{"compound": "ZrTa2NbN4", "space_group": "P-6m2", "system": "(11-20) surface, 4.5 Å film", "method": "HISS", "density of states within about 0.2 eV of the Fermi level [states/eV per atom]": 0.451}